First-principles data

ordered Ba<sub>0.5</sub>Ca<sub>0.5</sub>PdO<sub>3</sub> (#38) was studied in DFT-PBEsol, where its theoretical band gap equals 0.56 eV. FrOsF6 (R-3m) (-2% biaxial strain in the (10-10) plane) was studied in DFT-HSE06, where its theoretical band gap equals 3.71 eV. Within r2SCAN+SOC, YZr<sub>3</sub>Al<sub>8</sub> (#160) is found to have a theoretical band gap of 0.00 eV. Ti<sub>2</sub>Sn<sub>3</sub>S<sub>7</sub>Se<sub>3</sub> (#156) was studied in PBE0-1/3+SOC, where its theoretical band gap equals 1.88 eV. Within DFT-HSE06, SnTe (#62) ((100) plane strained biaxially by -3%, remaining dimensions unchanged) is found to have a theoretical band gap of 0.00 eV. In experiments on unstrained SnTe (rock-salt, Fm-3m), the band gap is 0.3 eV (0 K, direct). Within DFT-PBEsol, Tl<sub>2</sub>Na<sub>2</sub>TiTe<sub>4</sub> (#21) is found to have a theoretical band gap of 1.03 eV. InTaO<sub>4</sub> (#65) (+2% uniaxial deformation along [100]) was studied in DFT-HSE06, where its theoretical band gap equals 3.95 eV. Within r2SCAN+D3(BJ)-ATM, SrMgO4 (C2) is found to have a theoretical band gap of 3.49 eV. KLaAg<sub>2</sub>I<sub>6</sub> (#146) was studied in r2SCANh, where its theoretical band gap equals 2.94 eV. VAgGa<sub>2</sub> (#123) was studied in HISS+SOC, where its theoretical band gap equals 0.00 eV. TiWSi (#129) was studied in DFT-HSE06, where its theoretical band gap equals 0.00 eV. Within DD-r2SCANH, Na<sub>2</sub>CdSnS<sub>4</sub> (#82) is found to have a theoretical band gap of 3.92 eV. Within DFT (LDA), CoNiAgIr (#25) (uniaxial [010] strain of +1%, laterally clamped) is found to have a theoretical band gap of 0.00 eV. Within HISS, ordered BeCdS<sub>1.5</sub>Se<sub>0.5</sub> (#156) is found to have a theoretical band gap of 2.44 eV. ordered Sr<sub>0.5</sub>Ca<sub>0.5</sub>RuSi<sub>0.25</sub>Ge<sub>0.75</sub> (#107) ((001) plane strained biaxially by +2.4%, remaining dimensions unchanged) was studied in PBEsol+DMFT, where its theoretical band gap equals 0.00 eV. Within HSE12s, MgPtPd<sub>2</sub> (#123) (under biaxial strain of +2% in the (001) plane) is found to have a theoretical band gap of 0.00 eV.